First-principles data

Sc4CoTe [Pnma] | r2SCAN+rVV10 (remark: the magnetic order is undecided) | total magnetic moment per atom 0.00 Bohr magnetons per atom
Tm5Hg2Te2 [Cmce] | r2SCAN+rVV10 (remark: 4f moments left out) | total magnetic moment per atom 0.10 Bohr magnetons per atom
LaY3S6 [R-3] | r2SCAN+rVV10 | total magnetic moment per atom 0.00 Bohr magnetons per atom
SrMg2N2 [P-3m1] | HSE06 | total magnetic moment per atom 0.00 Bohr magnetons per atom
La4Ni2InB6 [R-3m] | r2SCAN | total magnetic moment per atom 0.00 Bohr magnetons per atom
ilmenite FeTiO3 | r2SCAN | total magnetic moment per atom 0.80 Bohr magnetons per atom
Y2O2(O2) [C2/m] | r2SCAN | total magnetic moment per atom 0.00 Bohr magnetons per atom
Pb4InTe5 [I4/mmm] | r2SCAN+rVV10 | total magnetic moment per atom 0.00 Bohr magnetons per atom
Ti6IrAu [Pm-3] | r2SCAN (remark: the magnetic order is undecided) | total magnetic moment per atom 0.12 Bohr magnetons per atom
MgGaTi(PO4)3 [R3c] | r2SCAN+U | total magnetic moment per atom 0.00 Bohr magnetons per atom
Sr2ZnWO6 [P21/c] | r2SCAN | total magnetic moment per atom 0.00 Bohr magnetons per atom
grattarolaite (Fe3O3(PO4)) | r2SCAN | total magnetic moment per atom 0.00 Bohr magnetons per atom
Cd4ZnO5 [Cmc21] | HSE06 | total magnetic moment per atom 0.00 Bohr magnetons per atom
Mg2VSbO6 [R3] | r2SCAN+U | total magnetic moment per atom 0.00 Bohr magnetons per atom
Mg6MnO8 [Fm-3m] | r2SCAN | total magnetic moment per atom 0.00 Bohr magnetons per atom
Li5Ca3Zn2 [P4/mbm] | r2SCAN | total magnetic moment per atom 0.00 Bohr magnetons per atom
Zr2TiN2 [C2/m] | r2SCAN | total magnetic moment per atom 0.00 Bohr magnetons per atom
ordered CuGaTe1.5Se0.5 [C2] | HSE06 | total magnetic moment per atom 0.00 Bohr magnetons per atom
Li6MgAl2 [R-3m] | r2SCAN | total magnetic moment per atom 0.00 Bohr magnetons per atom
Hg3AsF6 [P-31m] | r2SCAN+rVV10 | total magnetic moment per atom 0.00 Bohr magnetons per atom
Ir5Sn7 [P-4n2] | r2SCAN | total magnetic moment per atom 0.00 Bohr magnetons per atom
HfMoZn4 [F-43m] | r2SCAN | total magnetic moment per atom 0.00 Bohr magnetons per atom
Ti5MoN6 [C2/m] | r2SCAN | total magnetic moment per atom 0.00 Bohr magnetons per atom
FeSi4P4 [P1] | r2SCAN | total magnetic moment per atom 0.00 Bohr magnetons per atom